DFT results

Ti(HCl)CpNCl adsorbed on N/Ti-terminated TiN(100) | rev-vdW-DF2 (remark: some starts fell apart, so it may be short-lived) | intramolecular Cl–H bond length of the adsorbed species: 1.34 angstrom | intramolecular Ti–N bond length of the adsorbed species: 1.74 angstrom